DFT results

Compound	Space group	Case	Functional	Result
BiInSb$_2$Se$_6$	Cm, No. 8	nanosheet, 2L	DFT-LDA	average electron effective mass 0.14 m₀
Sc2RuGeSi	C2/m	-	DFT (PBEsol)	volume 17.1 A^3/atom
strontium lead telluride SrPb$_3$Te$_4$	Cmmm, No. 65	V$_{\mathrm{Sr}}^{×}$, 32-atom simulation cell	WC	total magnetic moment per cell 0.002 μB; largest single-site spin moment (m$_{max}$) 0.001 μB
SrHN(110)	I4mm, No. 107	10.6 Å slab	r²SCAN+SOC	conduction band minimum below the vacuum level 1.02 eV